orthorhombic PtFe2 (space group Cmmm), at the lattice parameters of Fe2Co
functional: vdW-DF2
net magnetic moment μ: 1.74 Bohr magnetons per atom

trigonal VNb3Ta2C3 (space group P3m1)
functional: PBEsol
ΔHf: -0.56 eV/atom

tetragonal BiY2O2 (space group I4/mmm), uniaxial [100] strain of +1.5%
functional: HSE06
remark: doubtful
strain energy Es: 0.606 meV/atom

tetragonal CdPd5P (space group P4/mmm), at the lattice parameters of Pd5GaP
functional: r2SCAN
calculated band gap: 0.00 eV

Ir2RhCu (space group P4mm)
functional: PBEsol+DMFT
maximum long-time d-shell magnetic moment in the paramagnetic phase: 0.074 μB
instantaneous d-shell moment (maximum over sites): 1.253 μB
quasiparticle mass enhancement factor m*/mb: 1.055

monoclinic Pb5SrTe6 (space group C2/m), at p = 3 GPa
functional: r2SCAN
distance from Te to its farthest first-shell neighbor: 3.249 Å
volume strain εV: -6.190 %

hexagonal Fr6Se2IBr (space group P-6m2)
functional: HSE06
conduction-band effective mass: 0.31 m_0

trigonal Hg3Se2Te (space group P3m1)
functional: PET-OMat-S (machine-learned potential)
C44: 11.52 GPa
polycrystalline Poisson's ratio ν (Hill average): 0.338
polycrystalline longitudinal elastic wave velocity vl: 2.724 km/s
transverse sound velocity vt of the polycrystalline aggregate: 1.347 km/s
θD from elastic constants: 140.6 K

BaSrBiVO6 (space group R3)
functional: SCAN
average volume per atom: 14.7 Å3/atom

FePt2Ni (space group P4/mmm)
functional: PBEsol
remark: without LO-TO splitting
maximum zone-center phonon frequency (no LO-TO splitting): 235 1/cm

Sn3SiGe4 (space group Amm2)
functional: AM05
electronic DOS in a window of about ±0.2 eV centered on the Fermi energy: 0.079 states/eV per atom

tetragonal Cd2TeSe (space group P-4m2)
functional: LDA
average volume per atom: 30.1 Å3/atom